* Heusler ScCu2In (Fm-3m), +2% biaxial strain in the (001) plane: CHGNet 0.3.0 (machine-learned potential) frequency of the lowest Γ-point optical mode (negative values denote imaginary frequencies) 48.51 cm⁻¹
* Ga<sub>6</sub>P<sub>4</sub>AsSb (P3m1): LAK (remark: doubtful: it includes the strain energy of another functional's geometry) formation enthalpy -0.44 eV/atom
* Cs<sub>2</sub>TlCl<sub>3</sub> (Immm), (001) biaxial strain, ε = +0.75%: SCAN+rVV10 energy relative to the unstrained structure 0.264 meV atom⁻¹, mean in-plane stress σ<sub>∥</sub> (positive = tensile) 0.202 GPa
* K<sub>2</sub>HgTe (Fm-3m): PBEsol elastic modulus C<sub>44</sub> 13.77 GPa, polycrystalline Poisson's ratio ν (Hill average) 0.236, longitudinal sound speed in the polycrystalline material 2.544 km s⁻¹, polycrystalline transverse sound velocity 1.495 km s⁻¹, elastic Debye temperature θ<sub>D</sub> 152.4 K
* ordered Hf<sub>0.25</sub>Zr<sub>0.75</sub>O<sub>2</sub> (C222), constrained to the HfTi<sub>3</sub>O<sub>8</sub> lattice: r2SCAN+D3(BJ)-ATM theoretical band gap 4.71 eV
* Cu<sub>2</sub>InAlSe<sub>4</sub> (I-4), under biaxial strain of +1.5% in the (001) plane, other dimensions fixed: PBEsol theoretical lowest direct bandgap 0.154 eV
* TaAu<sub>4</sub> (I4/m): PET-OMat-S (machine-learned potential) atomic volume 17.7 Å3/atom
* BaCa4O5 (C2/m): PET-OMAD-S (machine-learned potential) bulk modulus B<sub>0</sub> 93 GPa
* YSc<sub>3</sub>In<sub>2</sub>N<sub>6</sub> (P3m1), (10-10) biaxial strain, ε = +1.5%: PET-OMat-S (machine-learned potential) energy relative to the unstrained structure 6.357 meV atom⁻¹, mean in-plane stress σ<sub>∥</sub> (positive = tensile) 5.275 GPa
* AuCoS2 (R-3m): PBEsol frequency of the lowest Γ-point optical mode (negative values denote imaginary frequencies) 90.34 cm⁻¹
* cubic perovskite MgTlF<sub>3</sub>: PBEsol average high-frequency dielectric constant 3.271, mean long-wavelength refractive index 1.809, Δn (n<sub>e</sub> − n<sub>o</sub>) 0.000
* Nb<sub>5</sub>Ir (Cmmm): r2SCAN DOS within ~0.2 eV of E<sub>F</sub> 0.699 states/eV per atom
* SrPt<sub>3</sub>Ga<sub>2</sub> (P6/mmm): r2SCAN cell parameter a 5.664 angstrom, c lattice constant 3.964 angstrom, volumetric mass density 12.24 g/cm^3, nearest-neighbor distance averaged over all atoms 2.686 angstrom
* Zn2SSe (P3m1): r2SCAN cell parameter a 3.900 angstrom, c lattice constant 6.412 angstrom, volumetric mass density 4.753 g/cm^3, nearest-neighbor distance averaged over all atoms 2.364 angstrom, minimum distance from S to its nearest neighbors 2.333 angstrom, largest S–ligand distance in the first coordination shell 2.367 angstrom
* Ag<sub>2</sub>CdVTe<sub>4</sub> (I-42m), under uniaxial strain of -1.5% in the [001] direction: PBEsol magnetic moment per atom 0.12 μB/atom
* NbSi4C5 (P3m1): MACE-MPA-0 (machine-learned potential) (remark: doubtful: the cell is unstable against strain in DFT) bulk modulus B<sub>0</sub> 195 GPa
* CuAl<sub>4</sub> (I4/mmm): PET-OMAD-S (machine-learned potential) bulk modulus B<sub>0</sub> 84 GPa
* kesterite Ag<sub>2</sub>ZnSiS<sub>4</sub>, under uniaxial strain of +0.8% in the [110] direction: HISS frequency of the lowest Γ-point optical mode (negative values denote imaginary frequencies) 41.14 cm⁻¹
* NbAu<sub>4</sub> (I4/m), under uniaxial strain of -0.8% in the [001] direction: PET-OMat-S (machine-learned potential) (remark: without LO-TO splitting) highest Γ-point phonon frequency 153 cm⁻¹
* GaAs (gallium monoarsenide), (110) biaxial strain, ε = +2%: r2SCAN theoretical band gap 0.54 eV [experiment: unstrained GaAs (F-43m): band gap = 1.42 eV (300 K, bulk)]
* CsLuSTe (R3m): PET-OMat-S (machine-learned potential) (remark: without LO-TO splitting) highest Γ-point phonon frequency 214 cm⁻¹
* HgZnSn<sub>2</sub>Bi<sub>4</sub> (I-4): PBEsol atomic volume 35.9 Å3/atom
* AuNi (Pm-3m): PET-OMat-S (machine-learned potential) formation enthalpy 0.09 eV/atom
* IrNi<sub>2</sub>GaB (P4/mmm): optB86b-vdW DOS within ~0.2 eV of E<sub>F</sub> 0.539 states/eV per atom
* In<sub>2</sub>AlBAs<sub>4</sub> (Amm2), under biaxial strain of +2.25% in the (001) plane, other dimensions fixed: PBEsol frequency of the lowest Γ-point optical mode (negative values denote imaginary frequencies) 45.92 cm⁻¹
* CoIr<sub>3</sub>Sb<sub>4</sub>Se<sub>4</sub> (R3): SevenNet-0 (machine-learned potential) bulk modulus B<sub>0</sub> 114 GPa
* Sr<sub>2</sub>MgSbAs (Cmc2<sub>1</sub>): r2SCAN average distance from As to its 2 nearest neighbors 2.678 angstrom
* H<sub>2</sub>GaBr<sub>5</sub> (P1): PET-OMat-S+D3(BJ) (machine-learned potential) (remark: without LO-TO splitting) highest Γ-point phonon frequency 2246 cm⁻¹
* LiBiOSe (P4/nmm): HSE06+D3(BJ) electron effective mass 0.24 m_e
* Zn2CdAl2Se6 (P1): r2SCAN electron effective mass 0.17 m_e
* BaAuZn<sub>3</sub> (I4mm): r2SCAN+rVV10 DOS within ~0.2 eV of E<sub>F</sub> 0.542 states/eV per atom
* HfNb2C3 (P-3m1): r2SCAN ab-plane electron-phonon resistivity at 300 K 27.61 μΩ·cm, phonon contribution to the c-axis resistivity at 300 K 30.71 μΩ·cm, EPC constant λ 0.687, mean free path l<sub>e</sub> of conduction electrons at 300 K 4.530 nm